Simulation summary

When In0.1875Ga0.8125N/Al0.5625Ga0.4375N on GaN(0001) is calculated with HSE06+SOC, the CBO (second layer relative to the first layer) is 1.215 eV, the theoretical energy gap of the first layer is 2.385 eV and the theoretical energy gap of the second layer is 4.217 eV.